Computed values

With r2SCAN+rVV10, we obtain for Ta(NtBu)(NEt2)3 adsorbed on bare TiN(100) (coverage 0.56 per nm², intact) a minimum C-Ti distance between adsorbate C and surface Ti of 2.74 Å, a minimum N-Ti distance between adsorbate N and surface Ti of 2.28 Å, a minimum Ta-N distance between adsorbate Ta and surface N of 2.39 Å, a largest-magnitude change in Ta-N bond length on adsorption (signed) of 0.168 Å, a largest-magnitude change in C-N bond length on adsorption (signed) of 0.032 Å and a largest Δd(C-C) on adsorption of 0.012 Å.

Calculations on CH3NH adsorbed on Ti5Si3(0001) exposing both Si and Ti atoms with rev-vdW-DF2 (remark: the program warned about an electronic state) yield a nearest surface Ti distance from adsorbate C of 2.55 Å, a nearest surface Ti distance from adsorbate H of 2.06 Å, a nearest surface Ti distance from adsorbate N of 2.13 Å, a maximum C–H bond distance in the adsorbate of 1.13 Å, a d_C–N of the adsorbed species of 1.48 Å and a d_N–H of the adsorbed species of 1.04 Å.

With rev-vdW-DF2, we obtain for CH3CHCH3 on a C54 TiSi2(131) surface terminated by both Si and Ti atoms (indexed with a < b < c) a nearest surface Ti distance from adsorbate C of 2.56 Å, a nearest surface Si distance from adsorbate C of 1.97 Å and a C-C bond length of the adsorbed species of 1.53 Å.

Calculations on AlMe3 adsorbed on fluorinated anatase TiO2(001), with 4.7 terminal F per nm² (coverage 0.78 per nm², intact) with r2SCAN+rVV10 (remark: the real surface's reconstruction is left out; at best metastable, as a reacted form is lower in r2SCAN+rVV10) yield a minimum C-Ti distance between adsorbate C and surface Ti of 2.29 Å, a minimum Al-O distance between adsorbate Al and surface O of 1.86 Å and a largest-magnitude change in Al-C bond length on adsorption (signed) of 0.140 Å.